crystal, space group, system, functional, remark, result, measured
tetragonal Au15AgSn4, "P4/mmm, #123", -, r2SCAN meta-GGA, without LO-TO splitting, highest-frequency Γ mode without LO–TO splitting 138 1/cm, -
Ca2NiN2, I4/mmm, +3.6% shear strain between [001] and [110], HSEsol, -, largest single-site spin moment (m_max) 1.234 μ_B, -
ramsdellite TiO2, Pnma, -1% biaxial strain in the (100) plane, DFT-LDA, -, calculated energy band gap 2.5 eV, unstrained TiO2 (phase not stated): band gap = 3.0 eV (bulk)
tetragonal Hg4ZnSeTe4, "I-4m2, #119", biaxially strained by -2% in the (001) plane, PET-OMAD-S (machine-learned potential), -, cell volume per atom 32 A^3/atom, -
rhombohedral BC2V6, "R-3, #148", biaxially strained by +1% in the (0001) plane, r2SCAN meta-GGA, -, lattice parameter a 5.068 Å; lattice parameter c 13.55 Å; ρ 5.629 g cm⁻³; mean NN distance 2.042 Å; minimum first-shell coordination distance d_min of B 2.081 Å; maximum first-shell B–neighbour separation r_max 2.081 Å, -
monoclinic Sn3Te4, "P21/c, #14", -, r²SCAN+rVV10, -, electronic DOS in a window of about ±0.4 eV centered on the Fermi energy 0.448 states/eV per atom, -
trigonal MoSeTe, "P-3m1, #164", -, r²SCAN+D3(BJ), -, cell volume per atom 23 A^3/atom, -
tetragonal MnFeCoNi, "I-4m2, #119", at p = 3 GPa, MACE-MPA-0 (machine-learned potential), -, cell volume per atom 11 A^3/atom, -